* low-density amorphous structure of InGaZnO4 at 5.53 grams per cubic centimetre, Ga atom (bonded to 4 O; 3.42 Å from the defect) at interstitial H (charge +1; as a hydroxyl; nearest metals Zn at 2.3 Å, Zn at 2.4 Å, In at 2.5 Å, Ga at 2.7 Å and Ga at 3.4 Å): HSE06 on r2SCAN geometries (remark: such values missed their lab check; a learned potential made the glass) ⁷¹Ga NMR quadrupolar coupling parameter C_Q -8.6 MHz